| crystal | symmetry | system | method | remark | result |
|---|---|---|---|---|---|
| substitutional As on the Si site at the Si-terminated CoSi2(111)/Ru(0001) coincidence interface | - | most stable site, one solute atom per 0.86 nm², matched at 7:13 surface cells, rotated by 5.2°, Ru strained by 2% and 2% | DFT (r2SCAN) | an idealized interface, with no sites tried inside the Ru | solute-to-nearest-Co distance for the As solute 2.31 angstrom; solute-to-nearest-Ru distance for the As solute 2.47 angstrom; solute-to-nearest-Si distance for the As solute 2.80 angstrom; Bader charge of the As solute -0.13 e; Voronoi cell volume of the As solute 13.6 Å³ |
| hydroxylated m-HfO2(-111) slab with 2.3 singly coordinated and 2.3 bridge-bonded OH groups per nm² of surface | - | surface Hf atom (bonded to 6 O, and to O of the adsorbate; 1.9 Å below the adsorbate-free surface's top heavy atom; one of 2 alike) beside intact adsorbed tricarbonyl(2,3-dimethylbutadiene)ruthenium, adsorbed at a surface density of 0.76 × 10¹⁴ per cm² | PBEsol ΔSCF on r2SCAN+rVV10 geometries | its lab check passed, but had no case like this; its calibration, in a metal, may not carry over; less sure for a transition metal in a compound | Hf 4f7/2 XPS binding energy referred to the vacuum level of the surface before adsorption and calibrated to a single measured peak 21.12 eV |
| reaction Ta(N(CH3)2)2(NH2)* → Ta(N(CH3)2)2(NH)* + H* on N-terminated ε-TaN(10-11) | - | - | r2SCAN+rVV10//rev-vdW-DF2 | the same calculation in rev-vdW-DF2 missed its lab check | activation barrier relative to the adsorbed reactant 0.81 eV |
| bare, unpassivated (110) NiAl | - | Cl atom (bonded to Mo) of intact adsorbed MoOCl4, adsorbed at a surface density of 1.08 × 10¹⁴ per cm² | r2SCAN on r2SCAN+rVV10 geometries | may be in another magnetic state; at best metastable, as a reacted form is lower | net Bader charge of the chlorine atom in the ground state -0.47 e |
| Si0.5Ge0.5(100)-(2×1) with its dimer atoms each bearing one H | - | etch step (*Ge)2(*SiH)GeH + H(g) → (*Ge)2GeH2 + *SiH• (H• breaking the Ge-Si dimer bond, from the Ge side), A = 1.22 nm² per surface cell | r2SCAN+rVV10 | not checked against measurements; one random arrangement of the alloy | ΔE_rxn (separated reactants → product) -1.21 eV |
| N-for-O substitution in amorphous In-Zn oxide with 1 In to every 1 Zn | - | at the oxygen site bound to zinc at 1.86 and 1.88 Å and to indium at 2.07 Å before defect formation | HISS | a learned potential made the glass; not checked against measurements, and a related check on crystals missed; one site in one model | transition level ε(+/-) measured down from the CBM 0.92 eV; transition level ε(+/-) measured from the VBM 1.84 eV |
| gas-phase dissociative ionization e⁻ + ZnH(NEt2) → Zn(NEt2)⁺ + H + 2 e⁻ | - | - | CCSD(T)//ωB97X-D3(BJ) | not checked against measurements | thermochemical threshold Eth(0 K) 10.77 eV |
| hexagonal ZnO | P6_3mc | Mn solute atom at an Zn lattice site near the I2 SF on (0001), q = 0 | DFT (r2SCAN) | - | Q_Bader(Mn), site nearest the fault plane 1.43 e; shortest interatomic distance from Mn at the site adjacent to the fault plane (closest site) 2.031 angstrom; Bader charge on Mn in the bulk-like region far from the fault 1.43 e; distance between Mn and its closest neighboring atom, far from the fault 2.033 angstrom; relaxation volume far from the fault 2.7 Å³ |
| Si(100)-(2×1), with one H on each dimer atom | - | reaction Si-H* + Hf(MeCp)2Me(OMe) → Si-Hf(MeCp)2(OMe)* + CH4 (Hf(MeCp)2Me(OMe) = methoxo(methyl)bis(methylcyclopentadienyl)hafnium), 1.18 nm² cell | r2SCAN+rVV10 | - | dTS(H–C) of the bond formed in the reaction 1.37 angstrom; dTS(Hf–Si) of the bond formed in the reaction 3.96 angstrom; dTS(Si–H) of the bond cleaved in the reaction 1.94 angstrom; dTS(Hf–C) of the bond cleaved in the reaction 2.41 angstrom; TS imaginary frequency (lower bound) 1068 cm^-1; zero-point energy of the transition state less that of the separated reactants -0.03 eV |
| gaseous Si(CH3)3(N(C(CH3)(NCH3))(CH3)) | - | N2 bath gas at 100 Pa, reactant at 10 Pa | unimolecular rate theory on CCSD(T)//PBE0-D3(BJ) | the same calculation in ωB97M-V missed its lab check on main-group rates; faster routes may be missing | common logarithm of the upper bound to the total one-step unimolecular thermal decomposition rate in s⁻¹ at 100 °C -25.0; common logarithm of the upper bound to the total one-step unimolecular thermal decomposition rate in s⁻¹ at 200 °C -16.1; common logarithm of the upper bound to the total one-step unimolecular thermal decomposition rate in s⁻¹ at 300 °C -9.9; common logarithm of the upper bound to the total one-step unimolecular thermal decomposition rate in s⁻¹ at 400 °C -5.6; lower bound on decomposition temperature T_dec, defined by a total one-step unimolecular rate of 0.01 s⁻¹ 510 °C |
| wurtzite AlN with In on 8.33% of the cation sites | - | (0001) film at +3% biaxial strain, one quasi-random Al44In4N48 cell, lowest unconstrained path found for polarization reversal in 48 formula units | HSE06 on r2SCAN+rVV10 geometries | not checked against measurements | ferroelectric switching barrier 75.8 meV per formula unit |
| isomerization of cyclic CCCHCHCH(ads) to CHCHCHCC(ads) over Ni/Si-terminated NiSi (111) | - | - | rev-vdW-DF2 | the surface itself rearranges | r‡(C–C), breaking bond 2.09 angstrom; rigid-slab imaginary frequency at the first-order saddle point, given as a positive number 524 cm^-1; q_Bader(ads) at the TS -2.59 e; change in forward activation energy on including zero-point energy -0.10 eV |